DFT results

r2SCAN-D4//ωB97X-D3(BJ) predicts that dissociative electron attachment to gas-phase BClI2 yielding BClI⁻ + I (remark: not checked against measurements) has a reaction threshold energy from thermochemistry at 0 K of 1.79 eV.